Computed values

low-density a-InGaZnO4 (ρ = 5.53 g/cm³), O atom (bonded to 2 Ga and 1 Zn; 2.67 Å from the defect) at interstitial H (charge -1; as H on metal; nearest metals In at 1.8 Å, In at 2.3 Å, Ga at 3.2 Å, Zn at 3.5 Å and Ga at 3.5 Å) by r²SCAN (remark: not checked against measurements; a learned potential made the glass; usually not the lowest form at this charge; without the cell's charged background, about 0.2 eV higher per unit of positive charge; with the core hole its sign may differ) → O 1s BE shift (initial state only) vs. mean O BE of the defect-free film 0.20 eV, defect-induced initial-state shift in the O 1s binding energy of the same atom -0.22 eV